At the PBE0-D3(BJ)/SMD//B3LYP-D4 level, Ta–O bond cleavage in TaO(OH)2-OTaO(OH)2 (Ta2O5 cluster model) by two HF molecules in aqueous solution (3 further explicit waters, etchant at 1 mol/L, its parts already together, a path on which the metal first binds the new group) (remark: this method missed its lab check; includes the metal's uptake of water; the metal may hold too few waters; forms with a further bridge, which can be much lower, were left out) shows a Gibbs energy of the second transition state relative to the separated reactants (Ta-F forms and H transfer, 25 °C) of -80.8 kJ/mol and a Gibbs energy of the second intermediate relative to the separated reactants (with the bond whole and a new group other than water on the metal, 25 °C) of -141.0 kJ/mol.

At the LC-ωPBE-D3(BJ)/SMD//B3LYP-D4 level, the aqueous reaction of HF with SnF3-NHSn(OH)3 (a model cluster for the oxidised surface of tin nitride) that breaks the Sn–N bond (3 further explicit waters, etchant at 1 mol/L, a path on which the metal first binds the new group) (remark: this method missed its lab check; no saddle was found, so a constrained structure stands in for it; includes the metal's uptake of water; the metal may hold too few waters; forms with a further bridge, which can be much lower, were left out) shows a Gibbs energy of the second transition state relative to the separated reactants (Sn-N breaks, 25 °C) of -89.4 kJ/mol.

According to r²SCAN-D4/SMD//B3LYP-D4, the aqueous cleavage of the Si-Si bond of SiH-Si at a corner of a ten-atom cage cut from silicon and capped with H, as on a (111) face (a cluster model of silicon) by HF2⁻ with NH4⁺ (3 further explicit waters, etchant at 1 mol/L, its parts already together, associative path) (remark: this method missed its lab check; no saddle was found, so a constrained structure stands in for it) has a Gibbs energy of the second transition state relative to the separated reactants (Si-Si breaks, 25 °C) of 122.1 kJ/mol.

At the ωB97M-V/SMD//B3LYP-D4 level, the reaction Si(OH)F2-OSi(OH)3 + HF + H3PO4 (aq, Si-O cleavage, SiO2 cluster model) (3 further explicit waters, etchant at 1 mol/L, its parts already together, associative path) (remark: this method missed its lab check; in ωB97M-V/SMD it lies below a neighboring minimum, so is no barrier from that side) shows a Gibbs energy of the second transition state relative to the separated reactants (H transfer, 25 °C) of 35.7 kJ/mol.